DFT results

DFT-HSE06 predicts that P on C's site next to Ti on Si's site in 4H-SiC (P63mc) (4H polytype, charge 0, spin 1/2, on the quasi-cubic site of C and the quasi-cubic site of Si, about Cs symmetry, nucleus: Si with 3 C at 1.86 to 1.87 Å and 1 P at 2.15 Å, 3.76 Å from the atom with the most spin, mean of 2 alike) (remark: not fully relaxed) has a N↑ − N↓ in the atom's Voronoi cell of 0.011 electrons, a local s-channel spin population (PAW-sphere projection) of 0.002 electrons, an atomic p spin population ρ_p (PAW sphere) of 0.004 electrons and an atomic d spin population ρ_d (PAW sphere) of 0.001 electrons.